When Al1 As3 B2 In1 P1 [No. 8] is calculated with HSE06, the E<sub>f</sub> is -0.01 eV/atom.
We ran LAK on Al4 Pt1 Rh3 [No. 123] and found that its E<sub>f</sub> is -1.07 eV/atom.
When Cl5 Cr1 Li2 O1 [No. 8] is calculated with PBEsol, the E<sub>f</sub> is -1.39 eV/atom.
We ran vdW-DF-cx on Ge1 La1 Mo1 O8 Y1 [No. 82] and found that its E<sub>f</sub> is -2.82 eV/atom.
We ran N12 on Ti2BC [Amm2] and found that its E<sub>f</sub> is -0.85 eV/atom.
When BaNbAuAs2 [I-4m2] is calculated with r²SCAN, the E<sub>f</sub> is -0.71 eV/atom.
We ran PBEsol on Ag1 Al1 Y1 [No. 194] and found that its E<sub>f</sub> is -0.43 eV/atom.
When Ca4ZnO5 [I4] is calculated with r²SCAN, the E<sub>f</sub> is -2.84 eV/atom.
We ran HSE06 on Be1 Hg2 Te4 Zn1 [No. 25] and found that its E<sub>f</sub> is -0.38 eV/atom.
When ordered Zr<sub>0.25</sub>Ti<sub>0.75</sub>F<sub>2</sub> [No. 160] is calculated with RPA@r2SCAN, the E<sub>f</sub> is -2.91 eV/atom.
When Sc2 Te3 [No. 167] is calculated with r²SCAN, the E<sub>f</sub> is -1.42 eV/atom.
When Au1 P1 Sr2 [No. 166] is calculated with LDA, the E<sub>f</sub> is -0.86 eV/atom.
We ran r²SCAN on Ni3 W1 [No. 194] and found that its E<sub>f</sub> is 0.01 eV/atom.
When ordered Sn<sub>0.375</sub>Ge<sub>0.625</sub> [No. 121] is calculated with PET-OMat-S (machine-learned potential), the E<sub>f</sub> is 0.18 eV/atom.
When B1 Ga2 La1 Ru2 [No. 123] is calculated with SevenNet-l3i5 (machine-learned potential), the E<sub>f</sub> is -0.59 eV/atom.
We ran rVV10 on ordered MoS<sub>0.5</sub>Se<sub>1.5</sub> [No. 164] and found that its E<sub>f</sub> is -0.46 eV/atom.
When CsRbO2 [Imm2] is calculated with HSE06, the E<sub>f</sub> is -1.00 eV/atom.
We ran r²SCAN on H4 S1 Y2 [No. 166] and found that its E<sub>f</sub> is -1.20 eV/atom.
When Al1 As3 Ga1 In1 [No. 20] is calculated with PBEsol, the E<sub>f</sub> is -0.31 eV/atom.
We ran rVV10 on Hf1 S2 Se2 Sn1 [No. 6] and found that its E<sub>f</sub> is -0.89 eV/atom.
We ran GAM on BaSr5SO3Te2 [Cm] and found that its E<sub>f</sub> is -1.80 eV/atom.
We ran HSE06+D3(BJ) on Ga3 Ge3 S1 Sb3 Se2 [No. 157] and found that its E<sub>f</sub> is -0.26 eV/atom.
When ordered PbSe<sub>0.75</sub>Te<sub>0.25</sub> [No. 12] is calculated with vdW-DF3-opt2, the E<sub>f</sub> is -0.53 eV/atom.
When In1 Sb1 Te2 [No. 123] is calculated with PBEsol+D3(BJ) (remark: doubtful), the E<sub>f</sub> is -0.15 eV/atom.